We ran PET-OMAD-S (machine-learned potential) on Al<sub>2</sub>SSe<sub>2</sub> (Imm2) and found that its formation energy from the elements is -0.87 eV/atom.
We ran DFT (LDA) on Cs<sub>2</sub>LiCdF<sub>6</sub> (cesium lithium cadmium fluoride) (I4/mmm) (remark: doubtful: it includes the strain energy of another functional's geometry) and found that its formation energy from the elements is -2.53 eV/atom.
We ran PET-OMat-S (machine-learned potential) on TaAu<sub>2</sub>Cu intermetallic (P4/mmm) and found that its formation energy from the elements is -0.07 eV/atom.
We ran hybrid DFT (HSE06) on Cd2Be2STe3 (P3m1) and found that its formation energy from the elements is -0.42 eV/atom.
When BaRhAu<sub>2</sub> intermetallic (R-3m) is calculated with hybrid DFT (HSE06), the formation energy from the elements is -0.36 eV/atom.
We ran PET-OMAD-S (machine-learned potential) on Mg<sub>4</sub>Te<sub>3</sub>Se (Pmm2) and found that its formation energy from the elements is -0.91 eV/atom.
When rhombohedral perovskite LaCuO<sub>3</sub> is calculated with DFT (LDA), the formation energy from the elements is -2.30 eV/atom.
When LaPt<sub>5</sub>P (lanthanum platinum phosphide) (P4/mmm) is calculated with DFT (PBEsol), the formation energy from the elements is -0.66 eV/atom.
We ran mBEEF on Bi<sub>2</sub>O<sub>2</sub>ClI (P4mm) and found that its formation energy from the elements is -1.16 eV/atom.
When Al<sub>4</sub>Ga<sub>2</sub>SbAs<sub>5</sub> (R3) is calculated with DFT (LDA), the formation energy from the elements is -0.35 eV/atom.
When Sn<sub>3</sub>Ge<sub>6</sub>Si (R3m) is calculated with vdW-DF2, the formation energy from the elements is 0.07 eV/atom.
We ran hybrid DFT (HSE06) on BaLa intermetallic (P-6m2) and found that its formation energy from the elements is 0.22 eV/atom.
We ran DFT (PBEsol) on Cd<sub>3</sub>HgS<sub>2</sub>Te<sub>2</sub> (R3m) and found that its formation energy from the elements is -0.39 eV/atom.
When HfTi<sub>2</sub>S<sub>5</sub>Se (P3m1) is calculated with DFT (LDA), the formation energy from the elements is -1.48 eV/atom.
We ran DFT (PBEsol) on BaAg<sub>2</sub>PtSi (barium silver platinum silicide) (I4mm) and found that its formation energy from the elements is -0.37 eV/atom.
When BaPd<sub>2</sub> intermetallic (P6/mmm) is calculated with DFT (LDA), the formation energy from the elements is -0.47 eV/atom.
We ran DFT (r2SCAN) on Sc<sub>2</sub>GaAlN<sub>4</sub> (scandium gallium aluminum nitride) (P4mm) and found that its formation energy from the elements is -1.43 eV/atom.
When Zr4Si3Ge5 (Cm) is calculated with DFT (r2SCAN), the formation energy from the elements is -0.63 eV/atom.
We ran r²SCAN+rVV10+SOC on CaPdAu intermetallic (Imma) and found that its formation energy from the elements is -0.75 eV/atom.
We ran hybrid DFT (HSE06) on RuRhP (ruthenium rhodium phosphide) (F-43m) and found that its formation energy from the elements is -0.72 eV/atom.
We ran optB88-vdW on CdZnSnO4 (Imma) (remark: doubtful: it includes the strain energy of another functional's geometry) and found that its formation energy from the elements is -1.66 eV/atom.
We ran DFT (PBEsol) on Y<sub>2</sub>Cu<sub>2</sub>GeSn (P-6m2) and found that its formation energy from the elements is -0.66 eV/atom.
When molybdenum trisulfide (P4/ncc) is calculated with rVV10, the formation energy from the elements is -0.49 eV/atom. In experiments on MoS3 (phase not stated), the formation enthalpy is -61.2 kcal/mol (298 K).
We ran MACE-MPA-0 (machine-learned potential) on In<sub>3</sub>Ga<sub>2</sub>AlP<sub>2</sub>As<sub>4</sub> (P1) and found that its formation energy from the elements is -0.32 eV/atom.